First-principles data

Within DFT-r2SCAN, a slab cut parallel to the (001) plane of Bi2 Ni3 Te2 (slab thickness of about 12 Å, indexed in the ordered cell, Bi atoms nearest the surface replaced with Sb) is found to have a DOS near EF (about ±0.2 eV) of 0.580 states/eV per atom.